Simulation summary

formula	symmetry	theory	result
orthorhombic GdZnInTe₃	Cmcm	r2SCAN+rVV10	occupied In 5s band center relative to the valence band maximum -3.49 eV; 5p orbital population per In atom (occupied states) 1.1; 5s orbital population per Te atom (occupied states) 1.8; occupied Te 5s band center relative to the valence band maximum -11.11 eV; 5p orbital population per Te atom (occupied states) 4.6; occupied Te 5p band center relative to the valence band maximum -2.51 eV
monoclinic Sr₂CeCu₂Se₅	C2/m	DFT-r2SCAN	occupied Se 4p band center relative to the valence band maximum -2.68 eV
RbLi2PuCl6	R-3	r2SCAN+U	occupied Cl 3p band center relative to the valence band maximum -2.80 eV
MnNpBr5	C2/c	r2SCAN+U	occupied Br 4p band center relative to the valence band maximum -2.49 eV
monoclinic Tl₃CrSb₂Se₆	C2/m	r2SCAN+rVV10	occupied Sb 5s band center relative to the valence band maximum -8.58 eV; 5p orbital population per Sb atom (occupied states) 2.4; 4p orbital population per Se atom (occupied states) 4.5; occupied Se 4p band center relative to the valence band maximum -3.13 eV
RaLuCuSe3	Cmcm	r2SCAN+rVV10	occupied Se 4p band center relative to the valence band maximum -2.88 eV
rhombohedral RbLi₂BiI₆	R-3	r2SCAN+rVV10	occupied I 5p band center relative to the valence band maximum -1.14 eV
full-Heusler Na₂TlSb	-	r2SCAN+rVV10	occupied Sb 5p band center relative to the valence band maximum -1.10 eV